## ordered In<sub>0.25</sub>Ga<sub>0.75</sub>P<sub>0.25</sub>Sb<sub>0.75</sub> (P3m1, no. 156), -3% strain along [1-100], no Poisson relaxation
r2SCAN+rVV10 results
DOS near E<sub>F</sub> (about ±0.2 eV): 0.073 states/eV per atom
strain energy E<sub>s</sub>: 7.909 meV atom⁻¹
σ (uniaxial, tension positive): -3.073 GPa

## ZrPbO<sub>3</sub> (P2<sub>1</sub>/m, no. 11)
DFT-PBEsol results
lowest optical phonon frequency at Γ (imaginary shown as negative): 47.59 cm^-1
average electronic part of the relative permittivity: 6.463
polarization-averaged long-wavelength refractive index: 2.542
lab value: ZrPbO3 (Pbam): electronic permittivity = 4.8, refractive index = 2.18 (at 589 nm, middle principal value)